First-principles data

[r2SCAN] MgVO2 (R-3m): ρ = 4.67 g/cm3, decomposition energy ΔEd (compound minus competing phases) = 17 meV/atom, cohesive energy = 5.62 eV per atom
[r2SCAN] V2O5 (C2/c): ρ = 2.96 g/cm3, decomposition energy ΔEd (compound minus competing phases) = 36 meV/atom, cohesive energy = 5.80 eV per atom [lab value: V2O5 (Pmmn): density = 3.357 g/cm³, cohesive energy = 5.56 eV per atom]
[r2SCAN] SrRu2O4 (I41md), no spin: ρ = 6.07 g/cm3, cohesive energy = 5.26 eV per atom
[r2SCAN+U] CoPd2HfO6 (P-1): ρ = 8.02 g/cm3
[r2SCAN] MnCoP (Pnma): ρ = 7.10 g/cm3, decomposition energy ΔEd (compound minus competing phases) = -103 meV/atom, cohesive energy = 4.42 eV per atom, D(EF) = 0.29 per eV per atom
[r2SCAN] Ta2Mn3Cu (P63/mmc): ρ = 11.46 g/cm3, decomposition energy ΔEd (compound minus competing phases) = 83 meV/atom, cohesive energy = 4.95 eV per atom, D(EF) = 0.84 per eV per atom
[r2SCAN] AlBN2 (R-3m): ρ = 2.93 g/cm3, decomposition energy ΔEd (compound minus competing phases) = 367 meV/atom, cohesive energy = 5.98 eV per atom
[r2SCAN] Cu2PtRuO5 (Cmmm): ρ = 8.07 g/cm3, cohesive energy = 4.54 eV per atom, D(EF) = 0.333 per eV per atom
[r2SCAN] Ti5Mo3Fe11 (P-6m2): ρ = 7.41 g/cm3, decomposition energy ΔEd (compound minus competing phases) = 51 meV/atom, cohesive energy = 4.95 eV per atom, D(EF) = 0.68 per eV per atom
[r2SCAN+rVV10] Ga3Se4 (P-3m1): ρ = 5.21 g/cm3, decomposition energy ΔEd (compound minus competing phases) = 63 meV/atom, cohesive energy = 3.47 eV per atom
[r2SCAN+rVV10] Sr2YAlO5 (C2/m): ρ = 5.29 g/cm3, decomposition energy ΔEd (compound minus competing phases) = -3 meV/atom, cohesive energy = 6.35 eV per atom
[r2SCAN] Ga5Si (P-1): ρ = 5.37 g/cm3, decomposition energy ΔEd (compound minus competing phases) = 32 meV/atom, cohesive energy = 3.11 eV per atom, D(EF) = 0.13 per eV per atom
[r2SCAN] Eu3Cu2Se4 (C2/c): ρ = 6.78 g/cm3, decomposition energy ΔEd (compound minus competing phases) = 100 meV/atom, cohesive energy = 4.25 eV per atom
[r2SCAN] NbOF (P-1): ρ = 5.15 g/cm3, decomposition energy ΔEd (compound minus competing phases) = 24 meV/atom, cohesive energy = 6.21 eV per atom
[r2SCAN] W3Ni (P-1): ρ = 17.44 g/cm3, decomposition energy ΔEd (compound minus competing phases) = 43 meV/atom, cohesive energy = 7.12 eV per atom
[r2SCAN] GeMo2N4 (I-4m2): ρ = 7.61 g/cm3, decomposition energy ΔEd (compound minus competing phases) = 135 meV/atom, cohesive energy = 5.19 eV per atom, D(EF) = 0.11 per eV per atom